DFT results

According to DFT (LDA), CsRbO2 in Imm2 has a ΔH_f of -1.51 eV/atom.

According to DFT-PBEsol, SrBaO4 in C2/m, No. 12 has a K_0 of 80 GPa.

According to DFT (r2SCAN), PbGeTe4 in I422, No. 97 (remark: doubtful: the cell and its end members may not have kept one structure) has an enthalpy of mixing ΔH_mix from the I4/mcm end members PbTe2 and GeTe2 of 29.18 meV per atom.

According to DFT-PBEsol, In2NP in Pmc21, No. 26 has a ΔH_f of -0.01 eV/atom.

According to PBEsol+DMFT, ScFeGa5 in P4/mmm, No. 123 has a largest screened d-shell local moment in the paramagnetic phase of 0.317 μ_B, a maximum instantaneous local moment of a d shell of 1.720 μ_B and a quasiparticle mass enhancement of 1.269.

At the DFT-PBEsol level, Au3SnSb2 in Fmmm, No. 69 shows an atomic volume of 22.6 Å3/atom.

As measured, unstrained B (beta-rhombohedral, R-3m) has an electronic permittivity of 8.4 (polycrystal, short-wavelength side of the 21 um absorption band). As measured, unstrained B (phase not stated) has a refractive index of 3.4. At the DFT (LDA) level, α-boron in R-3m, No. 166 (uniaxial [11-20] strain of +2.25%) shows an average electronic part of the relative permittivity of 9.228 and a direction-averaged n(0) of 3.038.

At the DFT-PBEsol level, VGe2 (vanadium digermanide) in I4/mmm, No. 139 shows an elastic-constant Debye temperature T_D of 523.4 K.